With HSE06+BSE, we obtain for Cd1 N2 Si1 (I-42d) (-2.4% biaxial strain parallel to (001)) a refractive index at 589 nm with excitons of 2.361.

Calculations on Cl2 O2 Sr2 Zn1 (C2/m) with DD-r2SCANH yield a calculated smallest direct gap of 7.032 eV.

With PBEsol, we obtain for Hf1 In1 Sc1 (P4/nmm) a density of states within about 0.2 eV of the Fermi level of 0.830 states/eV per atom.

Calculations on Cr1 O6 W1 (P4/nmm) (under 10 GPa pressure) with r2SCAN yield a density of states within about 0.4 eV of the Fermi level of 0.120 states/eV per atom.

Calculations on Hf5NbAl2C4 (P3m1) with PET-OMAD-S (machine-learned potential) yield a volume of 14.7 Å³/atom.

With MS-B86bl, we obtain for Sb1 Sc4 Te3 (Pmmm) (remark: doubtful: it includes the strain energy of another functional's geometry) an energy relative to the I4/mmm order of 2.016 meV/atom.

Calculations on As1 In3 P1 Sb1 (Pm) (-2.4% strain applied along the [100] axis) with r2SCAN yield a median energy of the optical transitions of 3.579 eV, an energy relative to the unstrained cell of 3.796 meV/atom and a uniaxial stress, positive in tension of -1.649 GPa.

Calculations on Cr1 I6 Mn2 (C2/m) with BEEF-vdW yield a formation energy of -0.67 eV/atom.